Q: What does r2SCAN+rVV10 give for Sc-doped wurtzite AlN with Sc on 25% of cation sites ((0001) film, equibiaxial strain -2%, one SQS realization, cell contents Al$_{36}$Sc$_{12}$N$_{48}$) (remark: not checked against measurements)?
A: The lattice constant a is 3.156 Å and the lattice constant c is 5.095 Å.

Q: What does DFT (PBEsol) give for polar orthorhombic (space group No. 29) ZrO$_{2}$ co-substituted with La (6.25% of cation sites) and Ce (3.12% of cation sites) plus compensating O-site vacancies (1.56% of O sites) (fully relaxed, single Zr$_{29}$La$_{2}$CeO$_{63}$ SQS) (remark: not checked against measurements)?
A: The lattice constant a is 5.285 Å, the lattice constant b is 5.089 Å and the lattice constant c is 5.137 Å.